Simulation summary

DFT (LDA) gives BaSrCuSi2O7 in P2_1 (remark: doubtful: it includes the strain energy of another functional's geometry) an E_form of -2.9 eV/atom. r²SCAN-L predicts that TaW2S4Se2 in Cm (remark: doubtful: it includes the strain energy of another functional's geometry) has an E_form of -0.9 eV/atom. SevenNet-l3i5 (machine-learned potential) predicts that Ba3LaO4 in I4/mmm has an E_form of -2.6 eV/atom. DFT (r2SCAN) predicts that HfTiIrAl8 in I4/mmm has an E_form of -0.5 eV/atom. PET-OMat-S (machine-learned potential) predicts that HfTa5Mn6 in Cmmm has an E_form of -0.3 eV/atom. DFT (LDA) gives Zr2ZnN in Cmcm (remark: doubtful: it includes the strain energy of another functional's geometry) an E_form of -1.3 eV/atom. SOGGA predicts that Sc6IrRh3Cu2 in Cm (remark: doubtful: it includes the strain energy of another functional's geometry) has an E_form of -0.7 eV/atom. mBEEF predicts that W2OsTe4 in P-1 (remark: doubtful: it includes the strain energy of another functional's geometry) has an E_form of -0.1 eV/atom. mBEEF gives KSnF3 in R-3 (remark: doubtful: it includes the strain energy of another functional's geometry) an E_form of -2.7 eV/atom. r²SCAN+rVV10 gives Ti8ZnSb2 in C2/m an E_form of -0.3 eV/atom. r²SCAN+SOC gives TaWMo3 in I4mm (remark: doubtful: it includes the strain energy of another functional's geometry) an E_form of -0.1 eV/atom. PET-OMAD-S (machine-learned potential) predicts that ZrTi6Sn4 in R-3m has an E_form of -0.5 eV/atom. DFT (r2SCAN) predicts that MgV2O4 in P3m1 has an E_form of -2.7 eV/atom. DFT (LDA) gives Ru2CoCu in P-6m2 (remark: doubtful: it includes the strain energy of another functional's geometry) an E_form of 0.2 eV/atom. MACE-MPA-0 (machine-learned potential) gives Ca2LaYGa4SiGe3 in Cm an E_form of -0.6 eV/atom. SG4 predicts that Sr5N2Se2 in C2/m has an E_form of -1.1 eV/atom. hybrid DFT (HSE06) predicts that Be2Si2PAs3 in C2 (remark: doubtful: it includes the strain energy of another functional's geometry) has an E_form of -0.3 eV/atom. DFT (LDA) predicts that Pt2SSe3 in Pm (remark: doubtful: it includes the strain energy of another functional's geometry) has an E_form of -0.4 eV/atom. DFT (r2SCAN) predicts that BaNiAuP in P4/nmm has an E_form of -0.8 eV/atom. hybrid DFT (HSE06) predicts that CoNiCu2 in P-6m2 (remark: doubtful: it includes the strain energy of another functional's geometry) has an E_form of 0.1 eV/atom. mBEEF predicts that chalcopyrite CdSiSb2 has an E_form of 0.0 eV/atom. DFT (PBEsol) predicts that LuPtAl in Pnma has an E_form of -1.2 eV/atom. DFT (r2SCAN) predicts that La2Pd6Al in R-3m has an E_form of -0.9 eV/atom. PBEsol+D3(BJ) predicts that Cs2K2ZnSb2 in R-3m (remark: doubtful: it includes the strain energy of another functional's geometry) has an E_form of -0.4 eV/atom. vdW-DF predicts that Pb2SnSSe2 in Imm2 (remark: doubtful: it includes the strain energy of another functional's geometry) has an E_form of -0.6 eV/atom. DFT (PBEsol) predicts that InAlSe2 in Cc has an E_form of -0.6 eV/atom. DFT (LDA) gives YCoSn in Pnma (remark: doubtful: it includes the strain energy of another functional's geometry) an E_form of -0.5 eV/atom. DFT (PBEsol) gives MnGaGe in I4/mmm an E_form of -0.2 eV/atom. rMS-RPBEl predicts that Sr6InAl in I4/mmm (remark: doubtful: it includes the strain energy of another functional's geometry) has an E_form of -0.1 eV/atom. DFT (r2SCAN) gives PtNi2Cu3 in P3m1 (remark: doubtful) an E_form of 0.0 eV/atom. DFT (LDA) predicts that Sr3Ta2TiO9 in P-3m1 has an E_form of -3.4 eV/atom. r²SCAN+SOC predicts that BaAu3Si in R3m (remark: doubtful: it includes the strain energy of another functional's geometry) has an E_form of -0.6 eV/atom.